Computed values

crystal, space group, system, theory, remark, formation energy E_f [eV]
monoclinic ordered Ga0.4Al0.6Sb, Cm, "neutral Sb vacancy defect (site 2 of 5), 30-atom supercell, referenced to the pure elements", revTPSS, doubtful: it includes the strain energy of another functional's geometry, 3.37
monoclinic ordered PtGe0.25Si0.75, Pm, "neutral Pt vacancy defect (site 3 of 4), 32-atom supercell, referenced to the pure elements", PET-OMAD-S (machine-learned potential), -, 1.79
cubic SnS2 (tin sulfide), Fd-3m, "neutral S vacancy defect, S-rich limit, 24-atom supercell", GGA-PBE, -, 1.32
tetragonal BaZnAsF, P4/nmm, "neutral Zn vacancy defect, 32-atom supercell, referenced to the pure elements", PET-OMat-S (machine-learned potential), -, 1.76
hexagonal ZnTe (zinc telluride), P63mc, "neutral Te vacancy defect (site 2 of 2), Te-rich limit, 32-atom supercell", GGA-PBEsol, -, 3.12
monoclinic GeTi3O8, C2/m, "neutral Ge vacancy defect, 48-atom supercell, referenced to the pure elements", GGA-PBEsol, -, 10.21
monoclinic TiNbAl6 intermetallic, C2/m, "neutral Al vacancy defect (next to 8 Al, 3 Nb and 1 Ti), 24-atom supercell, referenced to the pure elements", GGA-PBE, doubtful: it includes the strain energy of another functional's geometry, 2.74
rhombohedral ordered Ga0.5Al0.5P0.5Sb0.5, R3m, "neutral Ga vacancy defect, 28-atom supercell, referenced to the pure elements", r²SCAN, doubtful: it includes the strain energy of another functional's geometry, 2.33
hexagonal InCuGa2O4 (indium copper gallium oxide), P-6m2, "neutral O self-interstitial, 32-atom supercell, referenced to the pure elements", r²SCAN, doubtful: it includes the strain energy of another functional's geometry, -0.55
monoclinic ordered In0.875Al0.125N, Cm, "neutral In self-interstitial, 32-atom supercell, referenced to the pure elements", PBEsol+D3(BJ), doubtful: it includes the strain energy of another functional's geometry, 5.99
rhombohedral PbSnO3 (lead tin oxide), R3c, "neutral antisite Pb on the Sn sublattice, 30-atom supercell, referenced to the pure elements", MACE-MPA-0 (machine-learned potential), -, 2.46
tetragonal AgO (silver oxide), P42/mmc, "neutral interstitial H, O-rich limit, 32-atom supercell", GGA-PBEsol, -, 1.65
TiO2, P6222, "neutral O interstitial, 27-atom cell, O-rich", GGA-PBE, doubtful: it includes the strain energy of another functional's geometry, 1.14
triclinic Ga4Al2P5Sb, P1, "neutral antisite Sb on the Ga sublattice (site 2 of 4), 24-atom supercell, referenced to the pure elements", PW91, doubtful: it includes the strain energy of another functional's geometry, 2.96
Ge11Si, P1, "neutral Si-on-Ge antisite (site 3 of 11), 36-atom cell, Si-rich", GGA-PBE, doubtful: it includes the strain energy of another functional's geometry, -0.01
Lu2IrAgBi2, R3m, "neutral Lu-on-Ag antisite, 24-atom cell, from the pure elements", r2SCAN+rVV10, doubtful: it includes the strain energy of another functional's geometry, 2.88
HfTi, Cm, "neutral Hf vacancy (site 3 of 3), 36-atom cell, Hf-rich", GGA-PBEsol, -, 2.25
trigonal ordered Sn0.375Si0.125Ge0.5, P3m1, "neutral Sn self-interstitial, 32-atom supercell, referenced to the pure elements", RPBE, doubtful: it includes the strain energy of another functional's geometry, 1.23
cubic PtCuNi intermetallic, F-43m, "neutral Pt vacancy defect, 24-atom supercell, referenced to the pure elements", GGA-PBEsol, -, -0.30
cubic PdAl2 intermetallic, Fm-3m, "neutral interstitial N, Al-rich limit, 48-atom supercell", GGA-PBEsol, doubtful, 0.64
CuAu-ordered In0.5Ga0.5P, P-4m2, "neutral antisite P on the Ga sublattice, 32-atom supercell, referenced to the pure elements", GGA-PBE, -, 2.52
NiSb2O4, P42/mbc, "neutral Ni-on-Sb antisite, 28-atom cell, from the pure elements", GGA-PBE, not the ground state; doubtful, 2.01
cubic ordered Nb3Al0.5Ga0.5, Pm-3, "neutral antisite Al on the Nb sublattice, 32-atom supercell, referenced to the pure elements", AM05, doubtful: it includes the strain energy of another functional's geometry, -0.43
Al2PAs, Cm, "neutral P vacancy (site 1 of 3), 36-atom cell, from the pure elements", SevenNet-0 (machine-learned potential), -, 3.83
hexagonal ordered W0.5Mo0.5S2, P-6m2, "neutral Mo vacancy defect, +2% biaxial (0001) strain, 24-atom supercell, elemental reference states", LDA, doubtful: it includes the strain energy of another functional's geometry, 7.05
Sb2SeTe2, R3m, "neutral Te vacancy (3-fold site), 35-atom cell, from the pure elements", MACE-MPA-0+D3(BJ) (machine-learned potential), -, 1.31
trigonal ordered W0.5Mo0.5Al5, P312, "neutral Al vacancy defect (site 5 of 5), 36-atom supercell, referenced to the pure elements", GGA-PBEsol, -, 2.18
TaN, P-6m2, "neutral B interstitial, under -2.4% of biaxial strain in the (0001) plane, 36-atom cell, N-rich", GGA-PBE, doubtful: it includes the strain energy of another functional's geometry, 6.61
trigonal Pt3Pd3GeSi2, P31m, "neutral Si vacancy defect, 27-atom supercell, referenced to the pure elements", optB88-vdW, doubtful: it includes the strain energy of another functional's geometry, 2.57
trigonal InGa5P2As4, P3m1, "neutral Ga vacancy defect (site 2 of 5), 36-atom supercell, referenced to the pure elements", PET-OMat-S (machine-learned potential), -, 3.25
gamma-Ge3N4, Fd-3m, "neutral N vacancy, 28-atom cell, N-rich", GGA-PBEsol, -, 2.44
HfTiN2, P4/mmm, "neutral Ti vacancy, 32-atom cell, from the pure elements", r²SCAN, doubtful: it includes the strain energy of another functional's geometry, 2.09